Calculated properties

## TaPd2Au6 (space group C2/m)
MACE-MPA-0 (machine-learned potential) results
mean atomic volume: 17.3 Å³ per atom